formula  space group  system  method  result
MAX-phase V2GeC  -  -  r2SCAN  resistivity at 300 K of a square wire 8 nm wide in r2SCAN, with any correction for spin-orbit coupling 42.9 μΩ cm; Drude lifetime of the electrons at 300 K in r2SCAN, with any correction for spin-orbit coupling 9.7 fs; phonon-limited resistivity at 77 K by Ziman's formula in r2SCAN, with any correction for spin-orbit coupling 2.34 μΩ cm; plasma energy in r2SCAN, with any correction for spin-orbit coupling 4.18 eV; rise of the phonon-limited resistivity with temperature at 300 K in r2SCAN, with any correction for spin-orbit coupling 0.449 % per K; ratio of the highest to the lowest resistivity by direction in r2SCAN, with any correction for spin-orbit coupling 1.10
Ba2RhZn  P63/mmc  -  r2SCAN  resistivity at 300 K of a square wire 8 nm wide in r2SCAN, with any correction for spin-orbit coupling 63.0 μΩ cm; Drude lifetime of the electrons at 300 K in r2SCAN, with any correction for spin-orbit coupling 9.2 fs; phonon-limited resistivity at 77 K by Ziman's formula in r2SCAN, with any correction for spin-orbit coupling 11.98 μΩ cm; plasma energy in r2SCAN 3.13 eV; rise of the phonon-limited resistivity with temperature at 300 K in r2SCAN, with any correction for spin-orbit coupling 0.341 % per K; ratio of the highest to the lowest resistivity by direction in r2SCAN, with any correction for spin-orbit coupling 1.07
Sr2PdGa3  P-6m2  -  r2SCAN  resistivity at 300 K of a square wire 8 nm wide in r2SCAN, with any correction for spin-orbit coupling 32.8 μΩ cm; Drude lifetime of the electrons at 300 K in r2SCAN, with any correction for spin-orbit coupling 7.3 fs; phonon-limited resistivity at 77 K by Ziman's formula in r2SCAN, with any correction for spin-orbit coupling 6.27 μΩ cm; plasma energy in r2SCAN, with any correction for spin-orbit coupling 4.64 eV; rise of the phonon-limited resistivity with temperature at 300 K in r2SCAN, with any correction for spin-orbit coupling 0.347 % per K; ratio of the highest to the lowest resistivity by direction in r2SCAN, with any correction for spin-orbit coupling 3.61
Li2Cu3Si  R-3m  -  r2SCAN  resistivity at 300 K of a square wire 8 nm wide in r2SCAN, with any correction for spin-orbit coupling 15.5 μΩ cm; Drude lifetime of the electrons at 300 K in r2SCAN, with any correction for spin-orbit coupling 9.8 fs; phonon-limited resistivity at 77 K by Ziman's formula in r2SCAN, with any correction for spin-orbit coupling 1.55 μΩ cm; plasma energy in r2SCAN, with any correction for spin-orbit coupling 6.33 eV; rise of the phonon-limited resistivity with temperature at 300 K in r2SCAN, with any correction for spin-orbit coupling 0.385 % per K; ratio of the highest to the lowest resistivity by direction in r2SCAN, with any correction for spin-orbit coupling 1.94
MgZr4N5  I4/m  -  r2SCAN  resistivity at 300 K of a square wire 8 nm wide in r2SCAN, with any correction for spin-orbit coupling 18.4 μΩ cm; Drude lifetime of the electrons at 300 K in r2SCAN, with any correction for spin-orbit coupling 7.6 fs; phonon-limited resistivity at 77 K by Ziman's formula in r2SCAN, with any correction for spin-orbit coupling 1.46 μΩ cm; plasma energy in r2SCAN, with any correction for spin-orbit coupling 5.86 eV; rise of the phonon-limited resistivity with temperature at 300 K 0.446 % per K; ratio of the highest to the lowest resistivity by direction in r2SCAN, with any correction for spin-orbit coupling 1.97
Nb3B2  P4/mbm  -  r2SCAN  resistivity at 300 K of a square wire 8 nm wide in r2SCAN, with any correction for spin-orbit coupling 18.8 μΩ cm; Drude lifetime of the electrons at 300 K in r2SCAN, with any correction for spin-orbit coupling 24.5 fs; phonon-limited resistivity at 77 K by Ziman's formula in r2SCAN, with any correction for spin-orbit coupling 0.63 μΩ cm; plasma energy in r2SCAN, with any correction for spin-orbit coupling 4.72 eV; rise of the phonon-limited resistivity with temperature at 300 K in r2SCAN, with any correction for spin-orbit coupling 0.434 % per K; ratio of the highest to the lowest resistivity by direction in r2SCAN, with any correction for spin-orbit coupling 1.70
Mg2Ag  I4/mmm  -  r2SCAN  resistivity at 300 K of a square wire 8 nm wide in r2SCAN, with any correction for spin-orbit coupling 14.6 μΩ cm; Drude lifetime of the electrons at 300 K in r2SCAN, with any correction for spin-orbit coupling 19.0 fs; phonon-limited resistivity at 77 K by Ziman's formula in r2SCAN, with any correction for spin-orbit coupling 0.84 μΩ cm; plasma energy in r2SCAN, with any correction for spin-orbit coupling 7.51 eV; rise of the phonon-limited resistivity with temperature at 300 K in r2SCAN, with any correction for spin-orbit coupling 0.357 % per K; ratio of the highest to the lowest resistivity by direction 1.06
Sc4N3  R-3m  -  r2SCAN  resistivity at 300 K of a square wire 8 nm wide in r2SCAN, with any correction for spin-orbit coupling 34.8 μΩ cm; Drude lifetime of the electrons at 300 K in r2SCAN, with any correction for spin-orbit coupling 25.7 fs; phonon-limited resistivity at 77 K by Ziman's formula in r2SCAN, with any correction for spin-orbit coupling 0.90 μΩ cm; plasma energy in r2SCAN, with any correction for spin-orbit coupling 2.87 eV; rise of the phonon-limited resistivity with temperature at 300 K in r2SCAN, with any correction for spin-orbit coupling 0.491 % per K; ratio of the highest to the lowest resistivity by direction in r2SCAN, with any correction for spin-orbit coupling 6.18
Cu5Ge  R32  -  r2SCAN  resistivity at 300 K of a square wire 8 nm wide in r2SCAN, with any correction for spin-orbit coupling 20.0 μΩ cm; Drude lifetime of the electrons at 300 K in r2SCAN, with any correction for spin-orbit coupling 13.3 fs; phonon-limited resistivity at 77 K by Ziman's formula in r2SCAN, with any correction for spin-orbit coupling 1.53 μΩ cm; plasma energy in r2SCAN, with any correction for spin-orbit coupling 6.38 eV; rise of the phonon-limited resistivity with temperature at 300 K in r2SCAN, with any correction for spin-orbit coupling 0.356 % per K; ratio of the highest to the lowest resistivity by direction in r2SCAN, with any correction for spin-orbit coupling 1.11
ordered SrIn0.5Al1.5  Cm  -  r2SCAN  resistivity at 300 K of a square wire 8 nm wide in r2SCAN, with any correction for spin-orbit coupling 46.0 μΩ cm; Drude lifetime of the electrons at 300 K in r2SCAN, with any correction for spin-orbit coupling 24.2 fs; phonon-limited resistivity at 77 K by Ziman's formula in r2SCAN, with any correction for spin-orbit coupling 4.80 μΩ cm; plasma energy in r2SCAN, with any correction for spin-orbit coupling 2.47 eV; rise of the phonon-limited resistivity with temperature at 300 K in r2SCAN, with any correction for spin-orbit coupling 0.370 % per K; ratio of the highest to the lowest resistivity by direction 2.60
NbNi2B2  C2/m  spin-orbit: if heavy  r2SCAN  resistivity at 300 K of a square wire 8 nm wide in r2SCAN, with any correction for spin-orbit coupling 35.3 μΩ cm
TiVC2  R-3m  -  r2SCAN  resistivity at 300 K of a square wire 8 nm wide in r2SCAN, with any correction for spin-orbit coupling 38.9 μΩ cm; Drude lifetime of the electrons at 300 K in r2SCAN, with any correction for spin-orbit coupling 7.5 fs; phonon-limited resistivity at 77 K by Ziman's formula in r2SCAN, with any correction for spin-orbit coupling 1.88 μΩ cm; plasma energy in r2SCAN, with any correction for spin-orbit coupling 4.84 eV; rise of the phonon-limited resistivity with temperature at 300 K in r2SCAN, with any correction for spin-orbit coupling 0.464 % per K; ratio of the highest to the lowest resistivity by direction in r2SCAN, with any correction for spin-orbit coupling 1.17
cherepanovite (RhAs)  -  -  r2SCAN  resistivity at 300 K of a square wire 8 nm wide in r2SCAN, with any correction for spin-orbit coupling 57.6 μΩ cm; Drude lifetime of the electrons at 300 K in r2SCAN, with any correction for spin-orbit coupling 9.0 fs; phonon-limited resistivity at 77 K by Ziman's formula 9.06 μΩ cm; plasma energy in r2SCAN, with any correction for spin-orbit coupling 3.17 eV; rise of the phonon-limited resistivity with temperature at 300 K in r2SCAN, with any correction for spin-orbit coupling 0.357 % per K; ratio of the highest to the lowest resistivity by direction in r2SCAN, with any correction for spin-orbit coupling 2.35
NiPdGe  P4/nmm  -  r2SCAN  resistivity at 300 K of a square wire 8 nm wide in r2SCAN, with any correction for spin-orbit coupling 47.7 μΩ cm; Drude lifetime of the electrons at 300 K in r2SCAN, with any correction for spin-orbit coupling 35.4 fs; phonon-limited resistivity at 77 K by Ziman's formula in r2SCAN, with any correction for spin-orbit coupling 2.13 μΩ cm; plasma energy in r2SCAN, with any correction for spin-orbit coupling 3.45 eV; rise of the phonon-limited resistivity with temperature at 300 K in r2SCAN, with any correction for spin-orbit coupling 0.354 % per K; ratio of the highest to the lowest resistivity by direction in r2SCAN, with any correction for spin-orbit coupling 1.07
Li8Mg  I4/mmm  -  r2SCAN  resistivity at 300 K of a square wire 8 nm wide in r2SCAN, with any correction for spin-orbit coupling 21.8 μΩ cm; Drude lifetime of the electrons at 300 K 10.9 fs; phonon-limited resistivity at 77 K by Ziman's formula in r2SCAN, with any correction for spin-orbit coupling 1.62 μΩ cm; plasma energy in r2SCAN 6.02 eV; rise of the phonon-limited resistivity with temperature at 300 K in r2SCAN, with any correction for spin-orbit coupling 0.378 % per K; ratio of the highest to the lowest resistivity by direction in r2SCAN, with any correction for spin-orbit coupling 1.01
Ti5CN4  R-3m  -  r2SCAN  resistivity at 300 K of a square wire 8 nm wide in r2SCAN, with any correction for spin-orbit coupling 28.2 μΩ cm; Drude lifetime of the electrons at 300 K in r2SCAN, with any correction for spin-orbit coupling 6.1 fs; phonon-limited resistivity at 77 K by Ziman's formula in r2SCAN, with any correction for spin-orbit coupling 1.28 μΩ cm; plasma energy in r2SCAN, with any correction for spin-orbit coupling 6.48 eV; rise of the phonon-limited resistivity with temperature at 300 K in r2SCAN, with any correction for spin-orbit coupling 0.450 % per K; ratio of the highest to the lowest resistivity by direction in r2SCAN, with any correction for spin-orbit coupling 1.06
Sc4GeS3  I4/mmm  -  r2SCAN  resistivity at 300 K of a square wire 8 nm wide in r2SCAN, with any correction for spin-orbit coupling 35.4 μΩ cm; Drude lifetime of the electrons at 300 K in r2SCAN, with any correction for spin-orbit coupling 10.6 fs; phonon-limited resistivity at 77 K by Ziman's formula in r2SCAN, with any correction for spin-orbit coupling 2.43 μΩ cm; plasma energy in r2SCAN, with any correction for spin-orbit coupling 4.59 eV; rise of the phonon-limited resistivity with temperature at 300 K in r2SCAN, with any correction for spin-orbit coupling 0.383 % per K; ratio of the highest to the lowest resistivity by direction 1.04
Ti4ON3  Pm-3m  -  r2SCAN  resistivity at 300 K of a square wire 8 nm wide in r2SCAN, with any correction for spin-orbit coupling 32.2 μΩ cm; Drude lifetime of the electrons at 300 K in r2SCAN, with any correction for spin-orbit coupling 3.1 fs; phonon-limited resistivity at 77 K by Ziman's formula in r2SCAN, with any correction for spin-orbit coupling 3.14 μΩ cm; plasma energy in r2SCAN, with any correction for spin-orbit coupling 7.65 eV; rise of the phonon-limited resistivity with temperature at 300 K in r2SCAN, with any correction for spin-orbit coupling 0.395 % per K; ratio of the highest to the lowest resistivity by direction in r2SCAN, with any correction for spin-orbit coupling 1.00
CrB-type ScSi  Cmcm  -  r2SCAN  resistivity at 300 K of a square wire 8 nm wide in r2SCAN, with any correction for spin-orbit coupling 13.5 μΩ cm; Drude lifetime of the electrons at 300 K in r2SCAN, with any correction for spin-orbit coupling 17.2 fs; phonon-limited resistivity at 77 K by Ziman's formula in r2SCAN, with any correction for spin-orbit coupling 1.43 μΩ cm; plasma energy in r2SCAN, with any correction for spin-orbit coupling 4.01 eV; rise of the phonon-limited resistivity with temperature at 300 K in r2SCAN, with any correction for spin-orbit coupling 0.411 % per K; ratio of the highest to the lowest resistivity by direction 5.42
Ti6Ge5  Ibam  -  r2SCAN  resistivity at 300 K of a square wire 8 nm wide in r2SCAN, with any correction for spin-orbit coupling 101.8 μΩ cm; Drude lifetime of the electrons at 300 K in r2SCAN, with any correction for spin-orbit coupling 6.7 fs; phonon-limited resistivity at 77 K by Ziman's formula in r2SCAN, with any correction for spin-orbit coupling 23.45 μΩ cm; plasma energy in r2SCAN, with any correction for spin-orbit coupling 2.05 eV; rise of the phonon-limited resistivity with temperature at 300 K in r2SCAN, with any correction for spin-orbit coupling 0.373 % per K; ratio of the highest to the lowest resistivity by direction 5.20
La4N3F  Cmmm  -  r2SCAN  resistivity at 300 K of a square wire 8 nm wide in r2SCAN, with any correction for spin-orbit coupling 42.8 μΩ cm; Drude lifetime of the electrons at 300 K in r2SCAN, with any correction for spin-orbit coupling 8.1 fs; phonon-limited resistivity at 77 K by Ziman's formula in r2SCAN, with any correction for spin-orbit coupling 3.56 μΩ cm; plasma energy in r2SCAN, with any correction for spin-orbit coupling 4.29 eV; rise of the phonon-limited resistivity with temperature at 300 K in r2SCAN, with any correction for spin-orbit coupling 0.393 % per K; ratio of the highest to the lowest resistivity by direction in r2SCAN, with any correction for spin-orbit coupling 1.32
Ca3Ga4  Immm  -  r2SCAN  resistivity at 300 K of a square wire 8 nm wide in r2SCAN, with any correction for spin-orbit coupling 40.5 μΩ cm; Drude lifetime of the electrons at 300 K in r2SCAN, with any correction for spin-orbit coupling 8.5 fs; phonon-limited resistivity at 77 K by Ziman's formula in r2SCAN, with any correction for spin-orbit coupling 8.75 μΩ cm; plasma energy in r2SCAN, with any correction for spin-orbit coupling 3.50 eV; rise of the phonon-limited resistivity with temperature at 300 K in r2SCAN, with any correction for spin-orbit coupling 0.352 % per K; ratio of the highest to the lowest resistivity by direction 3.97
Sr2YO3  Immm  -  r2SCAN  resistivity at 300 K of a square wire 8 nm wide in r2SCAN, with any correction for spin-orbit coupling 43.4 μΩ cm; Drude lifetime of the electrons at 300 K in r2SCAN, with any correction for spin-orbit coupling 9.6 fs; phonon-limited resistivity at 77 K by Ziman's formula in r2SCAN, with any correction for spin-orbit coupling 2.39 μΩ cm; plasma energy in r2SCAN, with any correction for spin-orbit coupling 4.32 eV; rise of the phonon-limited resistivity with temperature at 300 K in r2SCAN, with any correction for spin-orbit coupling 0.408 % per K; ratio of the highest to the lowest resistivity by direction in r2SCAN, with any correction for spin-orbit coupling 1.16
CaPdZn  Pnma  -  r2SCAN  resistivity at 300 K of a square wire 8 nm wide in r2SCAN, with any correction for spin-orbit coupling 17.7 μΩ cm; Drude lifetime of the electrons at 300 K in r2SCAN, with any correction for spin-orbit coupling 18.3 fs; phonon-limited resistivity at 77 K by Ziman's formula in r2SCAN, with any correction for spin-orbit coupling 2.10 μΩ cm; plasma energy in r2SCAN 4.91 eV; rise of the phonon-limited resistivity with temperature at 300 K in r2SCAN, with any correction for spin-orbit coupling 0.350 % per K; ratio of the highest to the lowest resistivity by direction in r2SCAN, with any correction for spin-orbit coupling 1.70